Calculated properties

[DFT (r2SCAN)] L21 Fe2VAl, at 300 kelvin: median heat-carrier MFP = 66 nm, thermal-conductivity-weighted median phonon group velocity = 3.7 km/s, thermal-conductivity-weighted median phonon lifetime = 21 ps
[HSE06 with spin–orbit coupling] Zn2SnTe4 (#111), holes in the valence band: thermopower at 300 K for a doping level of 1e+18 cm⁻³ = 331 μV K⁻¹, thermopower at 300 K for a doping level of 1e+19 cm⁻³ = 182 μV K⁻¹, thermopower at 300 K for a doping level of 1e+20 cm⁻³ = 94 μV K⁻¹, thermopower at 300 K for a doping level of 1e+21 cm⁻³ = 38 μV K⁻¹
[HSE06 with spin–orbit coupling] Y2CrN4 (#11), holes in the valence band: thermopower at 900 K for a doping level of 1e+18 cm⁻³ = 718 μV K⁻¹, thermopower at 900 K for a doping level of 1e+19 cm⁻³ = 520 μV K⁻¹, thermopower at 900 K for a doping level of 1e+20 cm⁻³ = 321 μV K⁻¹, thermopower at 900 K for a doping level of 1e+21 cm⁻³ = 124 μV K⁻¹
[r²SCAN with spin–orbit coupling] SiSeS (Ima2), holes: thermopower at 900 K for a doping level of 1e+18 cm⁻³ = 749 μV K⁻¹, thermopower at 900 K for a doping level of 1e+19 cm⁻³ = 551 μV K⁻¹, thermopower at 900 K for a doping level of 1e+20 cm⁻³ = 352 μV K⁻¹, thermopower at 900 K for a doping level of 1e+21 cm⁻³ = 155 μV K⁻¹
[DFT (r2SCAN)] SrZn(OH)4·H2O (#2): average volume per atom = 10.0 Å3/atom
[r²SCAN with spin–orbit coupling] Cu2In2SiS6 (Cc), electrons (remark: The undoped crystal's own electrons and holes change the coefficient by 10 μV/K or more up to 10¹⁸ per cm³ at 900 K, and the second set's often at heavier doping and lower temperature too. Those values hang on the gap, and on giving electrons and holes the same relaxation time. r2SCAN usually makes a gap too narrow. HSE06 gives these bands a gap of 1.69 eV): peak τ-scaled power factor σS²/τ at 300 K = 1.8 ×10¹⁰ W/(m K² s), peak τ-scaled power factor σS²/τ at 600 K = 5.0 ×10¹⁰ W/(m K² s), peak τ-scaled power factor σS²/τ at 900 K = 8.8 ×10¹⁰ W/(m K² s)
[r²SCAN+U and HSE06] Ca2AlVO5 (#8) (remark: signs depend on the cell's orientation): piezoelectric strain coefficient d11 = -0.4 pC/N, piezoelectric strain coefficient d12 = -2.5 pC/N, piezoelectric strain coefficient d13 = 1.5 pC/N, piezoelectric strain coefficient d15 = -2.9 pC/N, piezoelectric strain coefficient d24 = 3.7 pC/N, piezoelectric strain coefficient d26 = -3.6 pC/N
[r²SCAN with spin–orbit coupling] CaNb2O6 (#12), holes in the valence band: peak τ-scaled power factor σS²/τ at 300 K = 12 ×10¹⁰ W/(m K² s), peak τ-scaled power factor σS²/τ at 600 K = 30 ×10¹⁰ W/(m K² s), peak τ-scaled power factor σS²/τ at 900 K = 35 ×10¹⁰ W/(m K² s)